First-principles data

When Cd2Hg8Se3S5Te2 [C2] is calculated with r2SCAN+D3(BJ)-ATM (remark: doubtful: it includes the strain energy of another functional's geometry), the energy of mixing from CdHg4Se4Te and CdHg4S4Te in the I-4m2 structure is 9.846 meV/atom.